Calculated properties

formula  symmetry  system  theory  remark  result
Zn3PbTe4  Pm-3m  -  SCAN  -  mean density of states in a window of roughly ±0.2 eV centred on E_F 0.245 states/eV per atom
Hf2IrPtCu2Al2  P4mm  -  MS0  -  mean density of states in a window of roughly ±0.4 eV centred on E_F 0.356 states/eV per atom
monoclinic NiPt₂Ti₃  P2₁/m, no. 11  -  r²SCAN  doubtful: it relaxed to a cell whose proportions differ from the given one's by over 8%  elastic Debye temperature θ_D 284.3 K
monoclinic SnSi₇C₂  Cm, no. 8  +1.6% (001) biaxial strain  mBEEF  doubtful: so small a gap may close between the k-points  calculated electronic band gap 0.05 eV